Simulation summary

AlBP2 (space group P3m1), +1% biaxial strain in the (11-20) plane, other dimensions held by DFT (PBEsol) => total energy per atom referenced to zero strain 2.842 meV atom⁻¹, average of the two in-plane principal stresses (tension taken as positive) 2.852 GPa
trigonal ordered Mg₀.₅Zn₀.₅O (space group P3m1, #156), [0001] axis strained uniaxially by +1.5% by PBEsol+D3 => total energy per atom referenced to zero strain 0.550 meV atom⁻¹, uniaxial tensile stress (negative in compression) 1.002 GPa
rhombohedral BaTiO₃, +1.5% biaxial strain parallel to (0001) by rigid-ion Morse (force field) (remark: doubtful) => total energy per atom referenced to zero strain 6.495 meV atom⁻¹, average of the two in-plane principal stresses (tension taken as positive) 5.286 GPa
2H-ZnS, [0001] axis strained uniaxially by -0.5% by Stillinger-Weber (force field) => total energy per atom referenced to zero strain 0.106 meV atom⁻¹, uniaxial tensile stress (negative in compression) -0.337 GPa
CdCl2 (space group R-3m), +1.6% uniaxial strain along [11-20] by PET-MAD-S 1.6+D3(BJ) (machine-learned potential) => total energy per atom referenced to zero strain 0.943 meV atom⁻¹, uniaxial tensile stress (negative in compression) 0.741 GPa
Na2O (space group Fm-3m), -3% uniaxial strain along [001], other dimensions held by PET-OMAD-S (machine-learned potential) => total energy per atom referenced to zero strain 4.195 meV atom⁻¹, uniaxial tensile stress (negative in compression) -3.242 GPa
bct In, [100] axis strained uniaxially by -1.2% by MACE-MPA-0 (machine-learned potential) (remark: doubtful) => total energy per atom referenced to zero strain 0.103 meV atom⁻¹, uniaxial tensile stress (negative in compression) -0.104 GPa
antifluorite K₂Te, +2% biaxial (001) strain at constant perpendicular cell length by DFT (r2SCAN) => total energy per atom referenced to zero strain 3.496 meV atom⁻¹, average of the two in-plane principal stresses (tension taken as positive) 0.615 GPa
zincblende ZnSe, +2% biaxial strain parallel to (001) by DFT (PBE) => total energy per atom referenced to zero strain 4.165 meV atom⁻¹, average of the two in-plane principal stresses (tension taken as positive) 1.386 GPa
rhombohedral CaCN₂ (space group R3̄m, #166), +1.5% biaxial (0001) strain at constant perpendicular cell length by DFT (PBEsol) => total energy per atom referenced to zero strain 2.400 meV atom⁻¹, average of the two in-plane principal stresses (tension taken as positive) 1.981 GPa
tetragonal ordered AlP₀.₅Sb₀.₅ (space group P4̄m2, #115), [110] axis strained uniaxially by +2.4% by DFT (PBEsol) => total energy per atom referenced to zero strain 2.958 meV atom⁻¹, uniaxial tensile stress (negative in compression) 1.674 GPa
hexagonal diamond Si (space group P6₃/mmc, #194), +2.4% strain along [112̄0], no Poisson relaxation by modified Tersoff (force field) => total energy per atom referenced to zero strain 6.677 meV atom⁻¹, uniaxial tensile stress (negative in compression) 4.387 GPa
SnSi3 (space group P-4m2), +1.5% biaxial strain in the (001) plane, other dimensions held by DFT (r2SCAN) => total energy per atom referenced to zero strain 5.829 meV atom⁻¹, average of the two in-plane principal stresses (tension taken as positive) 2.574 GPa
trigonal AlB₂N₂P (space group P3m1, #156), -1.5% biaxial strain parallel to (0001) by PET-OMat-S (machine-learned potential) => total energy per atom referenced to zero strain 5.623 meV atom⁻¹, average of the two in-plane principal stresses (tension taken as positive) -6.227 GPa
cubic ordered Sn₀.₅Ge₀.₅ (space group F4̄3m, #216), -3% biaxial strain parallel to (001) by GFN1-xTB (tight binding) => total energy per atom referenced to zero strain 11.35 meV atom⁻¹, average of the two in-plane principal stresses (tension taken as positive) -2.205 GPa
tetragonal ordered Cd₀.₅Zn₀.₅S (space group P4̄m2, #115), -1.2% biaxial strain parallel to (001) by Stillinger-Weber (force field) => total energy per atom referenced to zero strain 2.563 meV atom⁻¹, average of the two in-plane principal stresses (tension taken as positive) -1.548 GPa